Calculated properties

isolated neutral Sc–Fe atom pair, lowest-energy state found, with respect to the isolated atoms / scalar-relativistic MP2 (remark: not checked against measurements) / potential energy of interaction with the atoms 0.25 Å apart: 6325.7 eV / potential energy of interaction with the atoms 0.3 Å apart: 4055.9 eV / potential energy of interaction with the atoms 0.35 Å apart: 2714.9 eV / potential energy of interaction with the atoms 0.4 Å apart: 1898.7 eV / potential energy of interaction with the atoms 0.45 Å apart: 1381.6 eV / potential energy of interaction with the atoms 0.5 Å apart: 1024.4 eV
isolated neutral Nb–Re atom pair, lowest-energy state found, with respect to the isolated atoms / scalar-relativistic LDA (remark: not checked against measurements) / potential energy of interaction with the atoms 0.35 Å apart: 10287.8 eV / potential energy of interaction with the atoms 0.4 Å apart: 7054.6 eV / potential energy of interaction with the atoms 0.45 Å apart: 4936.8 eV / potential energy of interaction with the atoms 0.5 Å apart: 3476.8 eV / potential energy of interaction with the atoms 0.6 Å apart: 1839.3 eV / potential energy of interaction with the atoms 0.7 Å apart: 1048.9 eV
an isolated pair of neutral Ta and Os atoms, lowest electronic state found, relative to the separate atoms / scalar-relativistic PBE0 (remark: not checked against measurements) / potential energy of interaction with the atoms 0.45 Å apart: 7324.7 eV / potential energy of interaction with the atoms 0.5 Å apart: 5146.4 eV / potential energy of interaction with the atoms 0.6 Å apart: 2596.7 eV / potential energy of interaction with the atoms 0.7 Å apart: 1400.7 eV / potential energy of interaction with the atoms 0.8 Å apart: 789.9 eV / potential energy of interaction with the atoms 0.9 Å apart: 456.4 eV
isolated neutral Mg–Br atom pair, lowest-energy state found, with respect to the isolated atoms / scalar-relativistic LDA (remark: not checked against measurements; the basis may hold a barely bound electron too tightly) / potential energy of interaction with the atoms 0.6 Å apart: 502.0 eV